We ran PBEsol on FeIr2Ga (Fm-3m) (at 6 GPa) and found that its elastic Debye temperature is 340.9 K. We ran HSE06 on PdS6Br2 (P-1) (-1% uniaxial strain along [001]) and found that its calculated band gap is 1.96 eV. We ran LAK on CaPt2GaPb (P4/nmm) (under biaxial strain of -2.4% in the (001) plane) and found that its calculated band gap is 0.00 eV. We ran WC on KRb3Li4Te4 (I4mm) (under biaxial strain of -1% in the (001) plane) and found that its volume is 30.9 Å³/atom.